DFT results

At the HSE06 hybrid DFT level, stannite-type Ag2ZnGeSe4 shows a formation energy of -0.4 eV atom⁻¹.
At the r2SCAN meta-GGA level, NaYAs2O7 (C2) shows a formation energy of -2.2 eV atom⁻¹.
According to Tersoff (force field), Ge3Si (Pmma, no. 51) (-3% biaxial strain parallel to (010)) has a V/N of 21 Å3/atom.
According to DFT (PBEsol), MoW3 (Immm) has a V/N of 16 Å3/atom.
At the HSE06 hybrid DFT level, Pd4Au4Ge (I4/mmm, no. 139) shows a mean density of states in a window of roughly ±0.2 eV centred on E_F of 0.288 states/eV per atom.
According to optB88-vdW, Sr2CdAsSb (Cmc21) (+0.5% biaxial strain in the (010) plane) has a calculated E_gap of 0.3 eV.
At the r2SCAN meta-GGA level, LiCa2BiO (P4/mmm, no. 123) shows an average electron effective mass of 0.16 m₀.
According to AM05, SnSi3 (Cmcm, no. 63) ((100) biaxial strain, ε_∥ = -2.25%, ε_⊥ = 0) has a mean density of states in a window of roughly ±0.2 eV centred on E_F of 0.215 states/eV per atom and an average in-plane normal stress (+ tensile, − compressive) of -3.682 GPa.
At the r2SCAN meta-GGA level, LaIrIn2 (Cmcm) shows a calculated E_gap of 0.0 eV.
At the HSE06 hybrid DFT level, SrCa3Te3S (Amm2, no. 38) shows a calculated E_gap of 2.3 eV.
At the HSE06 hybrid DFT level, Sn7C (Pmm2, no. 25) shows a V/N of 29 Å3/atom.
At the r2SCAN meta-GGA level, Sc4InAlN6 (C2/m) shows a min. optical phonon freq. at Γ (imag. as negative) of 148.1 1/cm, a lattice thermal conductivity at 300 K, averaged over x, y and z of 7.877 W/mK and a κ_l,avg (300 K, no isotope scattering) of 7.880 W/mK.
According to SG4, TiVGe (P4/nmm, no. 129) (applied [001]–[110] shear of +1.2%) has a mean density of states in a window of roughly ±0.2 eV centred on E_F of 0.542 states/eV per atom, an elastic strain energy of 0.618 meV atom⁻¹ and a tangential stress of 1.108 GPa.
According to PBEsol+DMFT, layered perovskite Rb2MnF4 has a largest long-lived d-shell local moment in the paramagnetic state of 4.913 μ_B and a maximum equal-time d-shell moment of 4.921 μ_B.
According to PET-OMAD-S (machine-learned potential), TiCuGaAl (Pmmm, no. 47) has a min. optical phonon freq. at Γ (imag. as negative) of 131.4 1/cm.
At the r2SCAN meta-GGA level, YAl2 (P6/mmm) (+1% biaxial strain in the (0001) plane) shows a strain perpendicular to the (0001) plane of -1.240 %.